Simulation summary

* Ta3Pd2 (I4/mmm, no. 139), (100)-plane biaxial strain: -1.5%: EAM (force field) average volume per atom 17.2 Å³ per atom
* ordered Cd2Ge0.5Si0.5O4 (P2/m, no. 10), (010)-plane biaxial strain: +1.6%: rev-vdW-DF2 average volume per atom 11.8 Å³ per atom
* Ti6Si2BC (C2/m, no. 12), (001)-plane biaxial strain: -1%: r²SCAN average volume per atom 13.7 Å³ per atom
* Lu3CAs (Cmcm, no. 63): PET-OMat-S (machine-learned potential) average volume per atom 20.2 Å³ per atom
* RhNiSi3Ge (Cm): PET-OMat-S (machine-learned potential) average volume per atom 14.9 Å³ per atom
* Cr3Ge (Fm-3m, no. 225), (111)-plane biaxial strain: -0.5%: LDA (remark: doubtful) average volume per atom 11.3 Å³ per atom
* scandium(III) sulfide (Fddd, no. 70), (001)-plane biaxial strain: +1.2%: r²SCAN average volume per atom 21.7 Å³ per atom
* Ca3FeNb2O9 (P-3m1, no. 164): r²SCAN average volume per atom 12.4 Å³ per atom
* Cs2Na2HfS4 (C222, no. 21): r²SCAN average volume per atom 33.9 Å³ per atom
* BaCaTaNbO6 (F-43m): SCAN+rVV10 average volume per atom 13.2 Å³ per atom
* CdTaNO2 (P4mm): WC average volume per atom 12.9 Å³ per atom
* CoNi3Cu2 (P3m1, no. 156), uniaxially strained by +1.2% along [11-20]: PET-OMat-S (machine-learned potential) average volume per atom 11.1 Å³ per atom
* Hf4MgN2Te (P-6m2, no. 187): MS0 average volume per atom 16.8 Å³ per atom
* ordered Cd0.375Hg0.125Zn0.5Se (R3m, no. 160): SevenNet-0 (machine-learned potential) average volume per atom 26.8 Å³ per atom
* yttrium monocarbide (Cmcm, no. 63): r²SCAN average volume per atom 16.2 Å³ per atom
* CuIn2Bi (R3m), +1.2% biaxial strain in the (0001) plane: SevenNet-0 (machine-learned potential) average volume per atom 25.3 Å³ per atom